DFT results

| compound | symmetry | system | theory | V/N [A^3/atom] |
|---|---|---|---|---|
| TiV2Ru | F-43m | at 9 GPa | r2SCAN | 13.3 |
| trigonal MgZnSe2 | No. 156 | - | MACE-MPA-0 (machine-learned potential) | 25.5 |